Calculated properties

[PBEsol] NiCoV2Si2 [No. 115], neutral Co vacancy defect, periodic cell with 24 atoms: density of states within about 0.4 eV of the Fermi level = 0.858 states/eV per atom, largest spin moment on one atom = 0.000 μB